Calculated properties

- LiZrIrNi (F-43m, no. 216): HSE06 hybrid DFT V/N 14.6 Å³ per atom